| Crystal | Case | Theory | Remark | Result |
|---|---|---|---|---|
| gas-phase reaction Y(hfac)3 → Y(hfac)2 + hfac | hfac: hexafluoroacetylacetonato | ωB97M(2)//PBE0-D3(BJ) | not checked against measurements | bond dissociation enthalpy at 298 K 498.0 kJ/mol |
| the gas-phase reaction ZrMeCl3 → ZrCl3 + Me | - | PBE0-D3(BJ) | not checked against measurements | bond dissociation enthalpy at 298 K 289.0 kJ/mol; entropy of reaction at 298 K and 1 bar 148 J/(mol K) |
| gas-phase reaction SiMe3Et → SiMe3 + Et | - | ωB97M(2)//PBE0-D3(BJ) | - | bond dissociation enthalpy at 298 K 375.2 kJ/mol |
| the gas-phase reaction WF6(NMe3) → WF6 + NMe3 | - | CCSD(T)//PBE0-D3(BJ) | - | bond dissociation enthalpy at 298 K 46.6 kJ/mol |